With GGA-PBE, we obtain for Al$_3$PAsSb (Cm) a ⟨d$_{NN}$⟩ (Al site, 4-fold coordination) of 2.521 angstrom.